Calculated properties

| Crystal | Space group | Case | Theory | Result |
|---|---|---|---|---|
| NiPtSi4 | P2_12_12, no. 18 | - | hybrid DFT (HSE06) | average DOS within approximately ±0.4 eV of the Fermi level 0.254 states/eV per atom; VRH shear modulus G 70.29 GPa; modulus of elasticity (Hill average) 183.8 GPa; Poisson's ratio (Hill) 0.307; v_L (polycrystal) 6.044 km s⁻¹; transverse wave speed c_T in a polycrystalline solid 3.188 km s⁻¹ |
| Co3Al2Si | P4/mmm, no. 123 | spins ferromagnetic | DFT (LDA) | average DOS within approximately ±0.4 eV of the Fermi level 0.613 states/eV per atom; spin polarisation near the Fermi level 3.32 %; max. atomic spin moment m_s 0.332 Bohr magnetons |
| TiTa2NbS8 | P2/m | - | optB88-vdW | average DOS within approximately ±0.4 eV of the Fermi level 0.496 states/eV per atom |
| In3Al3PSb5 | Pmm2, no. 25 | - | DFT (PBEsol) | average DOS within approximately ±0.4 eV of the Fermi level 0.402 states/eV per atom |